First-principles data

Sc2VMoGa2 (space group P-4m2) / PBEsol (remark: doubtful) / largest local magnetic moment (spin contribution): 0.092 μB
Sr2Pd3In (space group R-3m) / r2SCAN / N(E) within ~0.2 eV of E_F: 0.413 states/eV per atom
rhombohedral SSeZn2 (space group No. 160), biaxial ε_∥ = -1%, (0001) plane / HSE06 / calculated band gap E_g: 2.6 eV
tetragonal Cd4Po2SSe (space group No. 82) / optB88-vdW / softest optical mode frequency at q = 0 (negative if unstable): 26.82 cm-1
Mo2S2SeTe (space group Cm) / LDA (VWN) (remark: doubtful) / m_e*: 0.62 m₀
tetragonal Ag3Sc2 (space group No. 139), under 2.5 GPa / PBEsol / N(E) within ~0.2 eV of E_F: 0.663 states/eV per atom
Rb2NaIrCl6 (space group Fm-3m) / PBEsol / m_e*: 0.62 m₀
trigonal CdCl6CsSb (space group No. 149) / PET-OMat-S (machine-learned potential) / Hill-averaged shear modulus G_H: 4.74 GPa / Hill-averaged Young's modulus: 12.71 GPa / second-order elastic constant C11: 24.30 GPa / second-order elastic constant C12: 14.40 GPa / second-order elastic constant C13: 8.19 GPa / second-order elastic constant C33: 14.96 GPa
YCu2As2 (space group P-3m1) / PBEsol / Drude plasma energy ħω_p averaged over directions: 4.918 eV / basal-plane Drude plasma energy ħω_p: 4.827 eV / Drude plasma frequency for light polarized along c: 5.094 eV / direction-averaged ρλ: 13.24 10⁻¹⁶ Ω m² / ρλ figure of merit for basal-plane transport: 13.76 10⁻¹⁶ Ω m² / ρ × λ parallel to the c axis: 12.32 10⁻¹⁶ Ω m²
cubic PdScSn (space group No. 216) / LDA / bulk modulus K: 114 GPa
TiTa4 (space group R-3m) / PBEsol / softest optical mode frequency at q = 0 (negative if unstable): 92.02 cm-1
Ni2Cu3Al3 (space group P-62m) / HSE12s / calculated band gap E_g: 0.0 eV